Simulation summary

When La2WC2 [P42/mnm] is calculated with DFT (r2SCAN), the volume-normalised absorption cross-section of a small spherical particle in water over 400–700 nm is 16 μm²/μm³ and the volume-normalised absorption cross-section of a small spherical particle in water over 700–1350 nm is 5.4 μm²/μm³.

We ran DFT (r2SCAN) on Zr$_5$In [P$\bar{6}$2m] and found that its volume-normalised absorption cross-section of a small spherical particle in water over 400–700 nm is 14 μm²/μm³ and its volume-normalised absorption cross-section of a small spherical particle in water over 700–1350 nm is 3.6 μm²/μm³.

When Ca2MgZn3In4 [P-4m2] is calculated with DFT (r2SCAN), the volume-normalised absorption cross-section of a small spherical particle in water over 400–700 nm is 14 μm²/μm³ and the volume-normalised absorption cross-section of a small spherical particle in water over 700–1350 nm is 5.6 μm²/μm³.

When Nb$_4$Ni$_2$In$_5$ [P2/m] is calculated with DFT (r2SCAN), the volume-normalised absorption cross-section of a small spherical particle in water over 400–700 nm is 12 μm²/μm³ and the volume-normalised absorption cross-section of a small spherical particle in water over 700–1350 nm is 4.0 μm²/μm³.

When Zr$_2$Ni$_2$Ga [Immm] is calculated with DFT (r2SCAN), the volume-normalised absorption cross-section of a small spherical particle in water over 400–700 nm is 17 μm²/μm³ and the volume-normalised absorption cross-section of a small spherical particle in water over 700–1350 nm is 4.7 μm²/μm³.

When Ag$_2$Ga$_4$Al$_3$ [C2/m] is calculated with DFT (r2SCAN), the volume-normalised absorption cross-section of a small spherical particle in water over 400–700 nm is 7.3 μm²/μm³ and the volume-normalised absorption cross-section of a small spherical particle in water over 700–1350 nm is 2.1 μm²/μm³.

When YPd$_3$B [P4mm] is calculated with DFT (r2SCAN), the volume-normalised absorption cross-section of a small spherical particle in water over 400–700 nm is 16 μm²/μm³ and the volume-normalised absorption cross-section of a small spherical particle in water over 700–1350 nm is 4.1 μm²/μm³.

When MnNiRhSn [I$\bar{4}$m2] is calculated with DFT (r2SCAN), the volume-normalised absorption cross-section of a small spherical particle in water over 400–700 nm is 18 μm²/μm³ and the volume-normalised absorption cross-section of a small spherical particle in water over 700–1350 nm is 8.1 μm²/μm³.

We ran DFT (r2SCAN) on LuAu$_3$ [Pmmn] and found that its volume-normalised absorption cross-section of a small spherical particle in water over 400–700 nm is 25 μm²/μm³ and its volume-normalised absorption cross-section of a small spherical particle in water over 700–1350 nm is 5.0 μm²/μm³.

When BaAu4Ge12 [Im-3] is calculated with DFT (r2SCAN), the volume-normalised absorption cross-section of a small spherical particle in water over 400–700 nm is 10 μm²/μm³ and the volume-normalised absorption cross-section of a small spherical particle in water over 700–1350 nm is 3.4 μm²/μm³.

When WCoNi$_2$ [I$\bar{4}$m2] is calculated with DFT (r2SCAN), the volume-normalised absorption cross-section of a small spherical particle in water over 400–700 nm is 6.6 μm²/μm³ and the volume-normalised absorption cross-section of a small spherical particle in water over 700–1350 nm is 3.2 μm²/μm³.

We ran DFT (r2SCAN) on LaCu3Al2 [Cmmm] and found that its volume-normalised absorption cross-section of a small spherical particle in water over 400–700 nm is 17 μm²/μm³ and its volume-normalised absorption cross-section of a small spherical particle in water over 700–1350 nm is 6.2 μm²/μm³.

When YRhZn3 [P21/m] is calculated with DFT (r2SCAN), the volume-normalised absorption cross-section of a small spherical particle in water over 400–700 nm is 16 μm²/μm³ and the volume-normalised absorption cross-section of a small spherical particle in water over 700–1350 nm is 4.6 μm²/μm³.

When Y5GeAs4 [I4/m] is calculated with DFT (r2SCAN), the volume-normalised absorption cross-section of a small spherical particle in water over 400–700 nm is 15 μm²/μm³ and the volume-normalised absorption cross-section of a small spherical particle in water over 700–1350 nm is 9.6 μm²/μm³.

When La$_5$Ru$_2$Ir [I4/mcm] is calculated with DFT (r2SCAN), the volume-normalised absorption cross-section of a small spherical particle in water over 400–700 nm is 13 μm²/μm³ and the volume-normalised absorption cross-section of a small spherical particle in water over 700–1350 nm is 3.8 μm²/μm³.

We ran DFT (r2SCAN) on Sr$_3$Cu$_{11}$ [Immm] and found that its volume-normalised absorption cross-section of a small spherical particle in water over 400–700 nm is 26 μm²/μm³ and its volume-normalised absorption cross-section of a small spherical particle in water over 700–1350 nm is 5.1 μm²/μm³.